Formula & Space group & Method & Calculated electronic band gap [eV] & measured \\
\hline
6R-PbI$_{2}$ & - & HSE & 3.03 & PbI2 (phase not stated): band gap = 2.5 eV (bulk) \\
Ca1 Ga6 Y2 & P6/mmm & r²SCAN & 0.00 & - \\